Computed values

When low-density amorphous InGaZnO4 (mass density 4.75 g/cm³) containing an H_i defect (sample #7 (168 atoms), Fermi level at the CBM, relative to ½H2) is calculated with DD-PBE0 (remark: a learned potential made the glass; the activation energy is too high, to judge by measurements), the E_form,min + E_mig (long-range), charge +1 is 1.20 eV.